Simulation summary

formula	system	method	remark	result
Si–Ge oxidation by H2O2(aq) in SiGe modeled as the SiF3-Ge(GeH3)3 cluster	microsolvated by 3 additional H2O, c(etchant) = 1 mol/L, oxidation in multiple steps	PBE0-D3(BJ)/SMD//B3LYP-D4	this method missed its lab check	Gibbs free energy of the reactant complex relative to the separated reactants at 25 °C 34.7 kJ/mol; relative Gibbs energy of TS1 (Si-O bond forming and H transfer, 25 °C, separated reactants taken as zero) 35.8 kJ/mol; ΔG(INT) vs. separated reactants (adduct, 25 °C) 32.4 kJ/mol; Gibbs free energy of TS2 (Ge–O bond formation, Si–Ge and O–O bond cleavage, H transfer) relative to the separated reactants at 25 °C 48.8 kJ/mol; ΔG of the product complex vs. separated reactants (25 °C) -411.5 kJ/mol
Si–O bond-breaking reaction of the OH⁻ anion with the aluminum silicate cluster SiF3-OAl(OH)2(H2O) in water	1 M etchant, 3 more waters treated explicitly, associative channel	ωB97M-V/C-PCM//B3LYP-D4	this method missed its lab check; includes the metal's uptake of water; the metal may hold too few waters; forms with a further bridge, which can be much lower, were left out	Gibbs free energy of the reactant complex relative to the separated reactants at 25 °C -88.1 kJ/mol; G_rel of the 1st TS (forming Si–O bond, 25 °C, zero at separated reactants) -81.1 kJ/mol; relative free energy ΔG of the adduct IM1 at 25 °C (separated reactants taken as zero) -85.4 kJ/mol; Gibbs free energy of TS2 (2 H transfers) relative to the separated reactants at 25 °C -65.7 kJ/mol; Gibbs free energy change from the separated reactants to the second intermediate, an adduct, at 25 °C -85.0 kJ/mol; Gibbs free energy of TS3 (H transfer) relative to the separated reactants at 25 °C -75.4 kJ/mol
wet-etch step in which aqueous HF2⁻ breaks the Zr-O bond of the ZrO2 cluster model Zr(OH)3-OZr(OH)3	1 M etchant, no further explicit water, pathway beginning with the metal binding the incoming group	LC-ωPBE-D3(BJ)/SMD//B3LYP-D4	this method missed its lab check; includes the metal's uptake of water; the metal may hold too few waters; with so few waters the separated reactants lie too high, so the etchant seems too reactive; forms with a further bridge, which can be much lower, were left out	Gibbs free energy of the reactant complex relative to the separated reactants at 25 °C 7.6 kJ/mol; relative Gibbs energy of TS1 (Zr-F bond forming and H transfer, 25 °C, separated reactants taken as zero) 11.9 kJ/mol; Gibbs free energy of the first intermediate (bond intact, new non-water ligand on the metal) relative to the separated reactants at 25 °C -44.2 kJ/mol; Gibbs energy at 25 °C of the second transition state, where the zirconium–fluorine bond forms, referenced to infinitely separated reactants -29.1 kJ/mol; ΔG of the second intermediate vs. separated reactants (bond intact, new ligand other than H2O on the metal, 25 °C) -102.3 kJ/mol; Gibbs free energy of TS3 (H transfer) relative to the separated reactants at 25 °C -36.1 kJ/mol
aqueous H2O2 with NH3 oxidizing the Si-Si bond of the Si native-oxide model cluster SiH(OSiH3)(SiH3)-SiH3	3 additional explicit water molecules, 1 M preassociated etchant, stepwise oxidation	ωB97M-V/C-PCM//B3LYP-D4	this method missed its lab check	Gibbs free energy of the reactant complex relative to the separated reactants at 25 °C 42.7 kJ/mol; ΔG(INT) vs. separated reactants (adduct, 25 °C) 32.1 kJ/mol; free energy of the second transition state (Si–O bond forming, Si–Si and O–O bonds breaking, hydrogen transfer) with respect to the isolated reactants at 25 °C 55.9 kJ/mol; ΔG of the product complex vs. separated reactants (25 °C) -499.3 kJ/mol
SiH(OH)2-GeH3 + ClO⁻ reaction in aqueous solution (Si–Ge bond oxidation, SiGe cluster model)	microsolvated by 3 additional H2O, c(etchant) = 1 mol/L, oxidation in multiple steps	LC-ωPBE-D3(BJ)/SMD//B3LYP-D4	this method missed its lab check	Gibbs free energy of the reactant complex relative to the separated reactants at 25 °C 17.7 kJ/mol; G_rel of the 1st TS (forming Si–O bond, 25 °C, zero at separated reactants) 38.1 kJ/mol; ΔG(INT) vs. separated reactants (adduct, 25 °C) 33.6 kJ/mol; ΔG of TS2 relative to the separated reactants (Ge–O formation, Si–Ge and O–Cl cleavage, 25 °C) 55.4 kJ/mol; ΔG of the product complex vs. separated reactants (25 °C) -433.3 kJ/mol
the aqueous cleavage of the Ge-O bond of Ge(GeH3)3-OGeH3 (a cluster model of germanium's native oxide) by HF	3 further explicit waters, etchant at 1 mol/L, associative path	PBE0-D3(BJ)/SMD//B3LYP-D4	this method missed its lab check	Gibbs free energy of the reactant complex relative to the separated reactants at 25 °C 10.9 kJ/mol; ΔG(INT) vs. separated reactants (adduct, 25 °C) 25.0 kJ/mol; ΔG of the product complex vs. separated reactants (25 °C) 18.3 kJ/mol
the aqueous cleavage of the Si-C bond of Si(OH)3-CH2Si(OH)3 (a cluster model of SiC or SiCO) by acid hydrolysis with H3O⁺	3 further explicit waters, etchant at 1 mol/L, dissociative path	PBE0-D3(BJ)/SMD//B3LYP-D4	this method missed its lab check; probably too high, as the hydronium must stay beside the bond	Gibbs free energy of the reactant complex relative to the separated reactants at 25 °C 21.9 kJ/mol; ΔG(TS1) vs. separated reactants (H transfer, 25 °C) 152.7 kJ/mol; G(INT1) − G(separated reactants) at 25 °C with the bond intact 129.0 kJ/mol; free energy of the second transition state (Si–C bond breaking and hydrogen transfer) relative to the isolated reactants at 25 °C 145.9 kJ/mol; ΔG of IM2 relative to isolated reactants at 25 °C (bond broken, vacated site empty) 132.4 kJ/mol; ΔG of the product complex vs. separated reactants (25 °C) -52.1 kJ/mol
aqueous-phase scission of the tungsten–oxygen bond in WO2(OH)-OWO2OH (a molecular model for WO3) by the F⁻ ion	with 6 extra explicit water molecules and 1 M etchant, route where the new group first attaches to the metal	LC-ωPBE-D3(BJ)/SMD//B3LYP-D4	this method missed its lab check; includes the metal's uptake of water; the metal may hold too few waters; forms with a further bridge, which can be much lower, were left out	Gibbs free energy of the reactant complex relative to the separated reactants at 25 °C -82.1 kJ/mol; G_rel of the 1st TS (forming W–F bond, 25 °C, zero at separated reactants) -58.4 kJ/mol; Gibbs free energy of the intermediate (bond intact, new non-water ligand on the metal) relative to the separated reactants at 25 °C -101.0 kJ/mol; relative free energy of TS2 at 25 °C (W-O cleavage, separated reactants taken as zero) -58.5 kJ/mol; ΔG of the product complex vs. separated reactants (25 °C) -76.5 kJ/mol
aqueous-phase scission of the silicon–oxygen bond in Si(OSiH3)F2-OSiH3 (a molecular model for SiO2) by the F⁻ ion	no explicit water beyond the model, etchant concentration 1 mol·L⁻¹, associative mechanism	ωB97M-V/C-PCM//B3LYP-D4	this method missed its lab check; with so few waters the separated reactants lie too high, so the etchant seems too reactive	Gibbs free energy of the reactant complex relative to the separated reactants at 25 °C 15.3 kJ/mol; G_rel of the 1st TS (forming Si–F bond, 25 °C, zero at separated reactants) 26.9 kJ/mol; ΔG(INT) vs. separated reactants (adduct, 25 °C) -88.5 kJ/mol; ΔG of the product complex vs. separated reactants (25 °C) 50.4 kJ/mol
F⁻ attack with NH4⁺ on the Ge-Ge bond of GeH(GeH3)(OH)-GeH3 in aqueous solution (germanium cluster model)	adduct-free direct pathway, 1 M etchant as a preformed complex, 3 added explicit waters	PBE0-D3(BJ)/SMD//B3LYP-D4	this method missed its lab check	Gibbs free energy of the reactant complex relative to the separated reactants at 25 °C 15.4 kJ/mol; free energy of activation for step 1 (Ge-Ge bond rupture with Ge-F bond formation) relative to the separate reactants at 25 °C 112.5 kJ/mol; ΔG_INT1 vs. separate reactants (broken bond, new group on the central atom, 25 °C) 110.5 kJ/mol; second-intermediate free energy referenced to the free reactants (bond broken, entering group bonded to the centre, 25 °C) 119.8 kJ/mol; Gibbs free energy of TS3 (H transfer) relative to the separated reactants at 25 °C 128.8 kJ/mol; ΔG of the product complex vs. separated reactants (25 °C) 45.5 kJ/mol
aqueous-phase HF attack cleaving the B–O linkage of a B(OH)2-OSi(OH)3 cluster representing borosilicate glass	1 M etchant, 4 more waters treated explicitly, associative channel	LC-ωPBE-D3(BJ)/SMD//B3LYP-D4	this method missed its lab check	Gibbs free energy of the reactant complex relative to the separated reactants at 25 °C 22.9 kJ/mol; G_rel of the 1st TS (forming B–F bond, 25 °C, zero at separated reactants) 53.4 kJ/mol; relative free energy ΔG of the adduct IM1 at 25 °C (separated reactants taken as zero) 20.4 kJ/mol; G_rel of the 2nd TS (H transfer, 25 °C, reference: reactants at infinite separation) 33.5 kJ/mol; Gibbs free energy change from the separated reactants to the second intermediate, an adduct, at 25 °C 34.4 kJ/mol; Gibbs energy ΔG of the B–O bond-breaking transition state TS3 at 25 °C referenced to infinitely separated reactants 46.8 kJ/mol
H3O⁺-assisted hydrolysis of Hf(OH)3–OHf(OH)3 (a cluster mimicking HfO2) at the Hf–O bond in water	explicit solvation by 6 extra waters, 1 molar etchant, hydrolytic mechanism	ωB97M-V/SMD//B3LYP-D4	this method missed its lab check; includes the metal's uptake of water; the metal may hold too few waters; forms with a further bridge, which can be much lower, were left out	Gibbs free energy of the reactant complex relative to the separated reactants at 25 °C -161.6 kJ/mol; free energy barrier to Hf–O bond breaking measured from the isolated reactants at 25 °C -99.3 kJ/mol; ΔG of the product complex vs. separated reactants (25 °C) -130.4 kJ/mol
Si–O bond cleavage in SiF3-OSi(OH)3 (a cluster model of SiO2) by HF in aqueous solution	1 M etchant, 6 more waters treated explicitly, associative channel	r2SCAN-D4/SMD//B3LYP-D4	this method missed its lab check	Gibbs free energy of the reactant complex relative to the separated reactants at 25 °C 4.7 kJ/mol; relative Gibbs energy of TS1 (Si-F bond forming and H transfer, 25 °C, separated reactants taken as zero) 14.5 kJ/mol; relative free energy ΔG of the adduct IM1 at 25 °C (separated reactants taken as zero) -23.8 kJ/mol; Gibbs energy at 25 °C of the second transition state, where the silicon–oxygen bond forms, referenced to infinitely separated reactants -0.6 kJ/mol; Gibbs free energy change from the separated reactants to the second intermediate, an adduct, at 25 °C -17.4 kJ/mol; Gibbs free energy of TS3 (H transfer) relative to the separated reactants at 25 °C -16.7 kJ/mol
In–As bond cleavage in In(OH)2(H2O)-AsH2 (a cluster model of InAs) by HF in aqueous solution	microsolvated with 1 extra explicit H₂O, c(etchant) = 1 mol L⁻¹, new group adds to the metal first	LC-ωPBE-D3(BJ)/SMD//B3LYP-D4	this method missed its lab check; includes the metal's uptake of water; the metal may hold too few waters	Gibbs free energy of the reactant complex relative to the separated reactants at 25 °C -11.6 kJ/mol; relative Gibbs energy of TS1 (In-F bond forming and H transfer, 25 °C, separated reactants taken as zero) 15.1 kJ/mol; Gibbs free energy of the first intermediate (bond intact, new non-water ligand on the metal) relative to the separated reactants at 25 °C -27.4 kJ/mol; Gibbs free energy of TS2 (3 H transfers) relative to the separated reactants at 25 °C 54.4 kJ/mol; ΔG of the second intermediate vs. separated reactants (bond intact, new ligand other than H2O on the metal, 25 °C) 8.5 kJ/mol; Gibbs energy ΔG of the In–As bond-breaking transition state TS3 at 25 °C referenced to infinitely separated reactants 19.7 kJ/mol
Ge–O bond breaking by H3PO4(aq) in the oxide of SiGe modeled as a Ge(OH)3-OSiH3 cluster	1 M etchant, 2 more waters treated explicitly, associative channel	r2SCAN-D4/SMD//B3LYP-D4	this method missed its lab check	Gibbs free energy of the reactant complex relative to the separated reactants at 25 °C 12.7 kJ/mol; G_rel of the 1st TS (forming Ge–O bond, 25 °C, zero at separated reactants) 16.7 kJ/mol; relative free energy ΔG of the adduct IM1 at 25 °C (separated reactants taken as zero) 1.6 kJ/mol; Gibbs free energy change from the separated reactants to the second intermediate, an adduct, at 25 °C 30.3 kJ/mol; Gibbs energy ΔG of the Ge–O bond-breaking transition state TS3 at 25 °C referenced to infinitely separated reactants 35.6 kJ/mol; ΔG of the product complex vs. separated reactants (25 °C) 9.6 kJ/mol
Ge–O bond cleavage in Ge(OH)3-OGe(OH)3 (a cluster model of GeO2) by HF in aqueous solution	1 M etchant, 4 more waters treated explicitly, associative channel	ωB97M-V/SMD//B3LYP-D4	this method missed its lab check	Gibbs free energy of the reactant complex relative to the separated reactants at 25 °C 17.5 kJ/mol; G_rel of the 1st TS (forming Ge–F bond, 25 °C, zero at separated reactants) 29.2 kJ/mol; ΔG(INT) vs. separated reactants (adduct, 25 °C) 11.1 kJ/mol; ΔG_TS2 (Ge-O breaking + H transfer, T = 25 °C, relative to the free reactants) 34.0 kJ/mol; ΔG of the product complex vs. separated reactants (25 °C) 10.5 kJ/mol